Computed values

formula & space group & case & method & remark & net magnetization [μB/atom] \\
\hline
F6 In1 Ni1 & R-3, rhombohedral & uniaxially strained by +3% along [0001] & DFT-r2SCAN & - & 0.4 \\
BaMnWO6 & P312 & - & rMGGAC & - & 0.3 \\
Ga1 Gd3 O1 & Pm-3m, cubic & under uniaxial strain of -3.6% in the [001] direction, other dimensions fixed & HSE12s & not the ground state & 4.5 \\
Cr3 Fe1 W2 & Amm2, orthorhombic & - & PBEsol+SOC & - & 0.4 \\
Se2 Te2 V1 W1 & P3m1, trigonal & - & PBEsol+SOC & - & 0.1 \\
Cl2 F2 K1 Mn1 & P4/mmm, tetragonal & - & DFT-PBEsol & - & 0.7 \\
Co1 Fe2 Ni3 Pt6 & C2/m, monoclinic & - & rev-vdW-DF2 & - & 1.1 \\
Mn2IrIn & F-43m & - & r2SCAN+rVV10 & not the ground state & 2.0 \\